First-principles data

| Formula | Space group | Method | Remark | Volume [Å³ per atom] |
|---|---|---|---|---|
| Ta2VFe3 | R-3m | r²SCAN | doubtful | 13.8 |
| Cd5ZnSSe5 | R3 | PET-MAD-S 1.6 (machine-learned potential) | - | 27.1 |